ωB97M-V//ωB97X-D3(BJ) run on the gas-phase dissociation ZrOBr → ZrO + Br (remark: not checked against measurements; a ground state's spin is unsure; spin-contaminated) finished: bond dissociation energy at 0 K = 4.09 eV
r2SCAN+rVV10 run on t-phase ZrO₂ (P42/nmc) with 12.5% Al (cation-site basis) and 3.12% compensating O vacancies (O-site basis), no applied stress, one SQS realization with cell contents Zr₂₈Al₄O₆₂ (remark: the tetragonal cell is distorted, and is tetragonal only on average) finished: average Z*_Born(Al) = 3.19 e, average Z*_Born(Zr) = 5.29 e, average Z*_Born(O) = -2.59 e
RPBE run on one Mo adatom on 0.25 ML S/Co(0001) (remark: the same calculation in r2SCAN+rVV10 missed its lab check on metal adatoms; the added element's arrangement is assumed) finished: E_ads (vs. isolated atom, negative = bound) = -4.615 eV
binary-encounter-Bethe (BEB) theory on Hartree-Fock orbitals with an ωB97M-V threshold run on gaseous Fe(allyl)2, name: bis(allyl)iron (remark: not checked against measurements; Hartree-Fock's electronic state may differ from DFT's) finished: total electron ionization (EI) cross-section maximum = 17.7 Å², position of the maximum in the electron ionisation cross-section = 79 eV
ωB97X-D3(BJ) run on gaseous In(OEt)3⁺, doublet, cation of: triethoxoindium finished: zero point energy (ZPE) = 5.663 eV
r2SCAN run on C3≡Si• dangling bond near the SiO₂/4H-SiC(112̄0) interface, 0.8 Å into the 4H-SiC from interface 2, total charge 0, reaction: Si-H → bare Si + H in a nearby bond (remark: one path at one site in one model; the bonds that change differ from those named; an end point may not be fully relaxed; the path dips below its end; the same calculation in HSE06 missed its lab check) finished: energy change of the reaction (products minus reactants) = 2.90 eV
r2SCAN run on amorphous In-Ga-Zn-O (In:Ga:Zn = 4:2:3), O atom (bonded to 4 In; 3.99 Å from the defect) at an O vacancy holding one H (charge -1; as H on metal; the missing O was bonded to 2 In and 1 Ga; nearest metals In at 1.9 Å, In at 2.1 Å, Ga at 2.9 Å, In at 3.1 Å and Ga at 3.2 Å) (remark: not checked against measurements; a learned potential made the glass; it may ionize in a larger cell; metals trap two of the electrons, and in HSE06 such forms are almost never as stable as charge +1; includes a lasting rearrangement of the glass; without the cell's charged background, about 0.2 eV higher per unit of positive charge; with the core hole its sign may differ) finished: initial-state chemical shift of the O 1s binding energy from its mean in the defect-free film = 0.26 eV, initial-state chemical shift of the O 1s XPS binding energy from the same atom's defect-free value = 0.09 eV
r2SCAN+rVV10 run on pseudomorphic Cu on bare c-TaN(100) (remark: this method missed its lab check on wetting; depends on the slab's thickness, as the crystal is unstable; includes a change of the substrate itself; a form with a torn or sheared substrate is lower; a soft, vacancy-free slab, unlike the real crystal; the slab's layers can slide, which moves energies by 0.2 eV) finished: ΔE per atom for adding monolayer 2 from unstrained bulk metal = -0.31 eV
binary-encounter-Bethe (BEB) theory on Hartree-Fock orbitals with an ωB97M-V threshold run on gaseous IrMeF2, name: difluoro(methyl)iridium (remark: not checked against measurements; Hartree-Fock's electronic state may differ from DFT's) finished: total electron ionization (EI) cross-section maximum = 9.41 Å², position of the maximum in the electron ionisation cross-section = 95 eV
r2SCAN with HSE06 band edges run on HfO2 in Pca21, Sn on Hf's site finished: zero-phonon line energy E_ZPL for capture of a hole by the defect with charge -2 = 4.17 eV, Franck–Condon shift for hole capture at charge -2 = 1.13 eV, mean energy of the phonons coupled to hole capture by a centre of charge -2 = 62 meV, lower limit on the Huang–Rhys factor for hole capture by a center of charge -2 = 18.2, classical NMP hole-capture barrier (initial charge state -2) = 2.06 eV, luminescence band width at 300 K for capture of a hole by the defect with charge -2 = 0.68 eV
B2GP-PLYP-D3(BJ)//ωB97X-D3(BJ) run on gaseous BS, name: boron monosulfide (remark: not checked against measurements) finished: IP_vert = 11.29 eV, adiabatic ionisation potential (AIP) = 11.10 eV, vertical electron affinity = 2.09 eV, VDE (anion) = 2.29 eV
LAK run on ZnSrSi in P6₃/mmc, r²SCAN geometry finished: average Fermi velocity = 4.27 ×10⁵ m/s
r2SCAN+rVV10 run on vacuum-separated Hf₀.₅Zr₀.₅O₂ (011) slab containing 8 cation planes and constructed from the non-centrosymmetric orthorhombic structure (space group Pca2_1), polar axis c, Hf and Zr in alternate planes, with 1 × (O²⁻ added on the positive face and O²⁻ taken off on the negative face) per 37 Å² cell (remark: not checked against measurements; it may have no barrier to the lower form; only metastable) finished: bond length averaged over cation layer 7 counting inward from the face toward which the polarization points = 2.123 angstrom, bond length averaged over cation layer 8 counting inward from the face toward which the polarization points = 2.050 angstrom
rev-vdW-DF2//r2SCAN+rVV10 run on H-passivated Si(100)-2×1 with each dimer atom bonded to one H, reaction Mo(MeCp)(CO)2(NO) → MoC8H7NO3* (in which the surface's Si-Si bond parts; Mo(MeCp)(CO)2(NO) = dicarbonyl(methylcyclopentadienyl)(nitrosyl)molybdenum), surface cell area 1.18 nm² (remark: not checked against measurements; other bonds change too) finished: reaction energy from the separated reactants to the adsorbed products = -0.68 eV
r2SCAN on HSE06 geometries run on GaN (gallium(III) nitride), phosphorus–hydrogen complex (P_{N}–Hᵢ), charge 0, spin 1/2, about Cs symmetry, nucleus: N with 4 Ga at 1.94 to 1.96 Å, 4.93 Å from the atom with the most spin (remark: this charge is never the stable one; in a test radical the isotropic part was over 25% off the all-electron value) finished: isotropic hyperfine parameter A_iso of ¹⁴N = 16.2 MHz, ¹⁴N anisotropic hyperfine constant b (A∥ = a + 2b) = 2.01 MHz
r2SCAN with semicore states run on low-density amorphous InGaZnO₄ (5.24 g/cm³), O atom (bonded to 1 In and 2 Ga at 1.87 to 2.20 Å), no defects, quench #5 (remark: such values missed their lab check; a learned potential made the glass) finished: oxygen-17 quadrupolar coupling C_Q = 6.69 MHz
r2SCAN run on FeB-type hafnium monosilicide (remark: not checked against measurements) finished: S_F, summed over both spins = 9.66 Å⁻², average Fermi velocity = 5.71 ×10⁵ m/s, DOS at E_F = 0.185 states/(eV atom)
r2SCAN+rVV10 run on α-cristobalite SiO2(101) with 4.9 single silanols per nm², reaction O-AlMeCl* + NH3 → O-AlCl(NH2)* + CH4 (co-reactant's ligand exchange; following O-H* + AlMe2Cl → O-AlMeCl* + CH4; the grafted Al is bonded to one O and one OH of the surface), 1.63 nm² cell (remark: the saddle covers only part of the step) finished: zero-point energy correction to the activation energy from the adsorbed state = -0.10 eV, ZPE correction to the transition state energy, referenced to the separated reactants = 0.03 eV
rev-vdW-DF2 run on Al(CH₃)₃ on the (111) surface of rhodium (remark: this method missed its lab check on binding energies) finished: adsorption Gibbs free energy ΔG_ads(T, p) at T = 200 °C and p = 10 Pa, harmonic approximation = -0.86 eV, adsorption Gibbs free energy ΔG_ads(T, p) at T = 300 °C and p = 10 Pa, harmonic approximation = -0.58 eV, adsorption Gibbs free energy ΔG_ads(T, p) at T = 400 °C and p = 10 Pa, harmonic approximation = -0.31 eV
harmonic transition-state theory on RPBE//rev-vdW-DF2 run on the reaction ZrCp2* → Zr(cyclo[CCHCHCHCH])(Cp)* + H* on Si-terminated ZrSi2(021) (axes c < a < b) finished: lg(k_fwd/s⁻¹) at 200 °C = 8.9, lg(k_fwd/s⁻¹) at 300 °C = 9.6, lg(k_fwd/s⁻¹) at 400 °C = 10.2, log10 of the backward rate constant in site⁻¹ s⁻¹ at 300 °C and unit coverages = 0.3
LC-ωPBE-D3(BJ)/SMD//B3LYP-D4 run on aqueous cleavage of the Si-Si bond of Si(SiH3)(CH3)(OH)-SiH3 (a cluster model of silicon with carbon) by F⁻, 1 M etchant, 3 more waters treated explicitly, associative channel (remark: this method missed its lab check) finished: G(reactant complex) − G(separated reactants) at 25 °C = 25.4 kJ mol⁻¹, Gibbs energy of activation Δ‡G for TS1 measured from the isolated reactants (formation of the Si-F bond, 25 °C) = 65.9 kJ mol⁻¹, ΔG(INT1, adduct) at 25 °C relative to separated reactants = 58.9 kJ mol⁻¹, G(TS2) − G(separated reactants) for the Si–Si bond-breaking step at 25 °C = 83.8 kJ mol⁻¹, G(INT2) − G(separated reactants) at 25 °C (bond broken, new group on the center) = 64.7 kJ mol⁻¹, Gibbs energy ΔG of transition state 3 (hydrogen transfer step) with respect to infinitely separated reactants at 25 °C = 64.5 kJ mol⁻¹
DD-PBE0 on r2SCAN geometries run on an extra Rh atom in amorphous HfO2, charge +1, Fermi level at mid-gap, mean over cells' lowest sites (remark: not checked against measurements; a learned potential made the glass; the glass settled further in some cells) finished: insertion energy relative to an isolated Rh atom = -3.25 eV
HSE06 ΔSCF on r2SCAN geometries run on amorphous indium-gallium oxide (1:5 In:Ga), O atom (of a hydroxyl; neighbours Ga at 1.89 Å (which has 4 O), Ga at 2.00 Å (5 O); H at 0.967 Å; 0.97 Å from the defect) at interstitial H (charge +1; as a hydroxyl; nearest metals Ga at 2.5 Å, Ga at 2.5 Å, Ga at 2.7 Å, Ga at 2.8 Å and Ga at 3.1 Å) (remark: a learned potential made the glass; without the cell's charged background, about 0.2 eV higher per unit of positive charge) finished: XPS chemical shift ΔE_b of the O 1s level relative to its mean in the defect-free film = 1.73 eV
RPBE//r2SCAN+rVV10 run on Ir(111) with 1.0 O per nm² on its terrace, etch step *IrO + *O → IrO2(g) (the Ir is an adatom, and takes O from the terrace), 1.02 nm² cell (remark: not checked against measurements; a structure isn't fully relaxed) finished: ΔE_r to the lowest-energy adsorbed product found = 0.11 eV